AlBAs2 [No. 12] was studied in rev-vdW-DF2, where its mean distance from the As site to its first shell of neighbours equals 2.119 Å.